Calculated properties

Crystal & Method & Result & expt. \\
\hline
Al(100) (Fm-3m) on top of CaO(100) (Fm-3m), fit 2 & r2SCAN+rVV10 & shortest distance across 1.84 Å; interface dipole 2.63 eV & - \\
La2Si2O7(001) (P2_1/c) deposited on CaCrO4(110) (I4_1/amd) & r2SCAN+rVV10 with HSE06 band edges & valence offset (film less substrate) 0.444 eV; conduction offset (film less substrate) 3.83 eV & - \\
MgO(100) (Fm-3m) deposited on GaAs(100) (F-43m), fit 2 & r2SCAN+rVV10 with HSE06 band edges & valence offset (film less substrate) -3.10 eV; conduction offset (film less substrate) 2.29 eV & the interface of GaAs with MgO: conduction band offset 2.2 eV (MgO's edge is the higher, n-type GaAs); the interface of MgO with GaAs: valence band offset 4.2 eV (in size, (001) face, MgO on GaAs(001), photoemission) \\
C(0001) (P6_3/mmc) on top of NiSb(10-10) (P6_3/mmc) & r2SCAN+rVV10 & work of separation 0.304 J/m²; shortest distance across 3.54 Å; contact potential -0.425 eV & - \\